RhIr$_{5}$B$_{4}$ in C2/m, monoclinic | DFT-r2SCAN | average Bader charge of Rh: 0.04 e | average Bader charge of Ir: -0.25 e | average Bader charge of B: 0.30 e
Na$_{3}$Ba$_{2}$EuBiSb$_{2}$ in Amm2, orthorhombic | r2SCAN+rVV10 | average Bader charge of Na: 0.77 e | average Bader charge of Ba: 1.23 e | average Bader charge of Eu: 1.27 e | average Bader charge of Bi: -2.06 e | average Bader charge of Sb: -1.99 e
C$_{10}$H$_{12}$Cl$_{4}$CoN$_{2}$ in P$\bar{1}$, triclinic | r2SCAN+rVV10 | average Bader charge of N: -1.35 e | average Bader charge of H: 0.20 e | average Bader charge of Co: 1.15 e | average Bader charge of C: 0.20 e | average Bader charge of Cl: -0.70 e
ZrCrAs$_{2}$ in P$\bar{3}$m1, trigonal | DFT-r2SCAN | average Bader charge of Zr: 1.64 e | average Bader charge of Cr: 0.98 e | average Bader charge of As: -1.31 e
TaFe$_{6}$P$_{4}$ in P$\bar{6}$m2, hexagonal | DFT-r2SCAN | average Bader charge of Ta: 1.50 e | average Bader charge of Fe: 0.33 e | average Bader charge of P: -0.88 e
La$_{3}$Cu$_{2}$Te$_{7}$ in Ama2, orthorhombic | r2SCAN+rVV10 | average Bader charge of La: 1.69 e | average Bader charge of Cu: 0.20 e | average Bader charge of Te: -0.78 e
HfTiV$_{4}$ in F$\bar{4}$3m, cubic | DFT-r2SCAN | average Bader charge of Hf: 0.94 e | average Bader charge of Ti: 1.10 e | average Bader charge of V: -0.51 e
PbAl$_{2}$GeO$_{6}$ in C2/c, monoclinic | DFT-r2SCAN | average Bader charge of Pb: 1.47 e | average Bader charge of Al: 2.57 e | average Bader charge of Ge: 2.49 e | average Bader charge of O: -1.52 e
Fe$_{2}$PtO in C2, monoclinic | DFT-r2SCAN | average Bader charge of Fe: 1.10 e | average Bader charge of Pt: -0.95 e | average Bader charge of O: -1.25 e
KBrO4 in Pnma | DFT-r2SCAN | average Bader charge of K: 0.91 e | average Bader charge of Br: 2.81 e | average Bader charge of O: -0.93 e
La$_{2}$Ni$_{4}$AlSn$_{3}$ in P$\bar{4}$m2, tetragonal | DFT-r2SCAN | average Bader charge of La: 1.52 e | average Bader charge of Ni: -0.84 e | average Bader charge of Al: 1.05 e | average Bader charge of Sn: -0.24 e
MnPdPtZn in I$\bar{4}$m2, tetragonal | DFT-r2SCAN | average Bader charge of Mn: 0.97 e | average Bader charge of Pd: -0.46 e | average Bader charge of Pt: -1.00 e | average Bader charge of Zn: 0.49 e